First-principles data

1. bixbyite diindium trioxide [Ia-3, cubic], In-site Rh (Rh_{In}), at the In site with 6 O neighbors (average distance 2.18 Å), spin moment 2 μB in the +2 charge state and 1 μB in the +1 charge state: HSE (remark: the host itself traps this carrier about as well) (+2/+1) level relative to the valence band maximum 0.46 eV, (+2/+1) level's depth below the conduction band minimum 2.14 eV